Computed values

* CsMg(BF4)3 [R3c]: G₀W₀@r2SCAN calculated difference between the direct and fundamental G0W0 band gaps without excitonic effects 0.00 eV
* sulfoapatite Ba$_{10}$(PO$_{4}$)$_{6}$S: G₀W₀@r2SCAN calculated difference between the direct and fundamental G0W0 band gaps without excitonic effects 0.00 eV
* Mg$_{3}$Si$_{4}$(BF$_{4}$)$_{6}$F$_{16}$ [C2]: G₀W₀@r2SCAN calculated difference between the direct and fundamental G0W0 band gaps without excitonic effects 0.00 eV
* SiO$_{2}$ [P6$_{2}$22]: G₀W₀@r2SCAN calculated difference between the direct and fundamental G0W0 band gaps without excitonic effects 0.20 eV
* C$_{20}$H$_{18}$O$_{2}$N$_{4}$ [P-1]: G₀W₀@r2SCAN calculated difference between the direct and fundamental G0W0 band gaps without excitonic effects 0.00 eV
* SrB4O7 [P41212]: G₀W₀@r2SCAN calculated difference between the direct and fundamental G0W0 band gaps without excitonic effects 0.36 eV
* RbBe$_{2}$(BO$_{3}$)F$_{2}$ [R32]: G₀W₀@r2SCAN calculated difference between the direct and fundamental G0W0 band gaps without excitonic effects 0.02 eV